MgVI4 (P2/m), sheet, 2 layers
functional: HSE06+D3
cleavage energy: 0.15 J/m²